First-principles data

Crystal; Space group; System; measured; Method; Result
Fe3N; P6322; -; a = 4.677, c = 4.371 Å (ε); PBEsol; "lattice constant a 4.577 Å; lattice constant c 4.263 Å"
Ga4PAs3; Cm; (010) surface, 6.0 Å film; -; MS2; ionization potential 5.31 eV
AlGaGeO5; Pc, no. 7; -; -; HSE06@PBE; "computed widest gap near the Fermi level 4.652 eV; computed gap between filled and empty levels 4.652 eV"
titanium carbide(0001) surface; P63/mmc, no. 194; 17.2 Å thick film; TiC (Fm-3m): work function = 3.4 eV; PBE; work function 4.14 eV
S4SnZr; P2/m, no. 10; two-dimensional structure, layer count 2; -; optB88-vdW; ionization potential 6.59 eV
NbO4V(100) surface; P-421m, no. 113; 4.7 Å thick film; -; RPBE; net moment 0.33 μB per atom
Ge3Si2Sn(11-20) surface; P3m1, no. 156; 8.1-Å-thick slab passivated with hydrogen; -; r2SCAN; surface energy relative to the bulk and H2 molecules 0.194 J/m²
CN2NbW2; P-6m2, no. 187; Ta_W center, 1 in every 8, with -2.4% equibiaxial strain parallel to (0001) in the ordered crystal's frame; -; PBE; density of states within about 0.4 eV of the Fermi level 0.219 states/eV per atom
NiPd3Sn4Zr4; P-43m, no. 215; -; -; PET-OMat-S (machine-learned potential); "shear modulus (Hill average) 58.49 GPa; Young's modulus (Hill average) 150.5 GPa; highest zone-centre vibration of the computed cell 210.6 cm⁻¹; energy of mixing from ZrNiSn and ZrPdSn in the F-43m structure 4.505 meV/atom; Poisson's ratio (Hill average) 0.286; longitudinal speed of sound in a polycrystal 4.952 km/s"
AlGa2Sb3(100) surface; Imm2, no. 44; 4.4 Å thick film; -; PBE; "mean distance to the nearest neighbour 2.645 Å; distance between the film's outermost nuclei 2.830 Å; shortest distance between two atoms 2.643 Å"
BrCl4Na4Tl; R-3m, no. 166; -; -; PBEsol; "elastic constant C13 18.81 GPa; elastic constant C33 40.78 GPa; elastic constant C44 17.39 GPa; Poisson's ratio (Hill average) 0.278; longitudinal speed of sound in a polycrystal 3.439 km/s; transverse speed of sound in a polycrystal 1.909 km/s"
C2Mo3N2Ti(11-20) surface; P-3m1, no. 164; 4.3 Å thick film; -; r2SCAN; surface energy 3.14 J/m²